compound & symmetry & functional & result \\
\hline
LaMgRhIn$_3$ & #51 & r2SCAN & average partial charge on lanthanum by Bader partitioning 1.38 e; average partial charge on magnesium by Bader partitioning 1.52 e; average partial charge on rhodium by Bader partitioning -1.62 e; average partial charge on indium by Bader partitioning -0.43 e \\
TaCu$_3$Po$_4$ & #215 & r2SCAN+rVV10 & cell volume per atom 27.4 Å3/atom \\
ThB$_4$O$_8$ & #15 & r2SCAN & electric field gradient V$_{zz}$ at Th -37.6 ×10²¹ V/m²; η$_Q$(Th) 0.66; magnitude of C$_Q$(Th) 2827 MHz; highest Th NQR frequency 792 MHz \\
TiNbVSn & #216 & r2SCAN & L* value 77; CIELAB red-green coordinate a* 0.00; b* value -7; chroma in the CIE L*a*b* colour space 7 \\
Y4IrPd3 & P4/mmm & r2SCAN & worst-axis ρ$_{0λ}$ 14.0 ×10⁻¹⁶ Ω m² \\
mohrite ((NH$_4$)$_2$Fe(SO$_4$)$_2$·6H$_2$O) & - & r2SCAN+U+rVV10 & saturation magnetization 0.14 T \\
CaFeB$_{14}$ & #74 & r2SCAN & average partial charge on calcium by Bader partitioning 1.44 e; average partial charge on iron by Bader partitioning 0.91 e; average partial charge on boron by Bader partitioning -0.17 e \\
NaBaUN₃ & C2/c & r2SCAN & energy above hull (E$_{hull}$) 32 meV per atom; cohesive energy E$_c$ 4.88 eV atom⁻¹; mass per unit volume 6.81 g/cm3; formation energy with SOC -1.090 eV atom⁻¹ \\
ZrCo$_2$Al$_5$ & #139 & r2SCAN & formation energy from the elements -0.52 eV atom⁻¹ \\
Na$_3$Ag$_5$Br$_8$ & #166 & HSE06 & computed lowest direct bandgap 2.52 eV; computed E$_g$^SOC 2.50 eV \\
CsW(PO$_4$)$_2$ & #12 & r2SCAN+U & energy above hull (E$_{hull}$) 0.0 meV per atom; mass per unit volume 4.33 g/cm3 \\
LaMoN$_3$ & #99 & r2SCAN & plasma energy ħω_p 1.65 eV; √⟨v_F²⟩ 3.59 ×10⁵ m/s; bulk resistivity × electron mean free path 83.2 ×10⁻¹⁶ Ω m²; smallest principal plasma frequency 0.26 eV; ω$_p$,max 2.01 eV; product of resistivity and electron mean free path along the most favourable axis 55.9 ×10⁻¹⁶ Ω m² \\
AgPb$_2$TeO$_6$ & #146 & r2SCAN & density of states at the Fermi energy 0.11 per eV per atom \\
Y$_3$SeBr$_7$ & #156 & r2SCAN+rVV10 & valence-band hole effective mass within the ab plane 12 m_e; m$_h$* along c 1.4 m_e \\
C$_5$H$_6$AgNO$_3$ & #4 & r2SCAN+rVV10 & number of 2p electrons per nitrogen atom in filled states 3.7; N 2p-band center vs. VBM (occupied states) -5.75 eV; number of 1s electrons per hydrogen atom in filled states 0.7; H 1s-band center vs. VBM (occupied states) -6.05 eV \\
Cs$_2$AgBiI$_6$ double perovskite & - & r2SCAN shifted to the HSE06 gap + spin-orbit coupling & long-wavelength refractive index 2.55; clamped-ion dielectric permittivity ε(∞) 6.52; optical constant n at 589 nm 4.23; direct absorption onset at α = 1 μm⁻¹ 1.87 eV; computed absorption edge offset above E$_g$ 0.72 eV; direct absorption onset at α = 10 μm⁻¹ 2.04 eV \\
CaMgNiGe$_2$ & #119 & r2SCAN & electric field gradient V$_{zz}$ at Ge -6.09 ×10²¹ V/m²; η$_Q$(Ge) 0.56; magnitude of C$_Q$(Ge) 28.8 MHz; highest Ge NQR frequency 4.68 MHz \\
Ni$_3$Pt & #44 & r2SCAN & ε″ (interband, 0.5 eV) 122; ε″ (interband, 0.75 eV) 57; ε″ (interband, 1 eV) 39; ε″ (interband, 1.25 eV) 41; ε″ (interband, 1.5 eV) 38; ε″ (interband, 2 eV) 23 \\
Li4Pu3AsS8 & R-3m & r2SCAN & in-plane (ab) electron effective mass 6.0 m_e; electron effective mass along [001] 29 m_e \\
CsRb$_2$HgF$_6$ & #14 & r2SCAN & average Bader volume of Cs 36.0 Å³; average Bader volume of Rb 27.1 Å³; average Bader volume of Hg 16.2 Å³; average Bader volume of F 17.8 Å³ \\
CaGdNi$_2$Zn & #44 & r2SCAN & worst-axis ρ$_{0λ}$ 52.7 ×10⁻¹⁶ Ω m² \\
TaNbSi$_2$As$_2$ & #99 & r2SCAN & absorption cross section per particle volume (C$_{abs}$/V) for a small sphere immersed in water, 400 to 700 nm 6.5 μm²/μm³; absorption cross section per particle volume (C$_{abs}$/V) for a small sphere immersed in water, 700 to 1350 nm 3.7 μm²/μm³ \\
Ba5Sr6 & Immm & r2SCAN & density of states at the Fermi energy 0.82 per eV per atom \\
CeGeI$_6$ & #12 & r2SCAN+rVV10 & cell volume per atom 40.7 Å3/atom \\
Zr$_3$Ta$_4$ & #139 & r2SCAN & elastic stiffness C11 206 GPa; elastic stiffness C12 88.7 GPa; elastic stiffness C13 102 GPa; elastic stiffness C33 180 GPa; elastic stiffness C44 53.1 GPa; elastic stiffness C66 53.0 GPa \\
MgIrGa & #187 & r2SCAN & reflectivity at 450 nm 55 %; reflectivity at 550 nm 51 %; reflectivity at 633 nm 51 %; reflectivity at 650 nm 51 % \\
YMgPd$_2$As$_2$ & #194 & r2SCAN & rigidity modulus 31.7 GPa; tensile modulus 86.2 GPa; Poisson's ratio σ 0.36; mass per unit volume 7.22 g/cm3; bulk modulus (K) 95.1 GPa; A^U 0.67 \\
Cu$_2$RuO$_5$ & #12 & r2SCAN & mean combined spin moment of each Ru atom and the polarization it induces 1.43 μ_B \\
Li$_3$BiO$_4$ & #136 & r2SCAN & average partial charge on lithium by Bader partitioning 0.90 e; average partial charge on bismuth by Bader partitioning 2.58 e; average partial charge on oxygen by Bader partitioning -1.32 e \\
TiRhZn$_2$ & #11 & r2SCAN & unscreened intraband plasma energy 3.66 eV; unscreened plasma energy (minimum over polarisation directions) 3.03 eV; lowest plasmon excitation energy 14.61 eV; solar energy absorption of an opaque layer 43 %; fraction of daylight transmitted by a 10-nm-thick film 26 %; hyperbolic bandwidth 0.00 eV \\
Ca2Cu2Sn & Immm & r2SCAN & number of 3d electrons per copper atom in filled states 9.8; occupied Cu 3d band centre relative to E$_F$ -3.20 eV; number of 5s electrons per tin atom in filled states 1.6; occupied Sn 5s band centre relative to E$_F$ -7.68 eV; number of 5p electrons per tin atom in filled states 4.1; occupied Sn 5p band centre relative to E$_F$ -2.45 eV \\
Fe$_4$CuZn$_4$ & #139 & r2SCAN & iron site moment 2.76 μ_B; zinc site moment -0.05 μ_B \\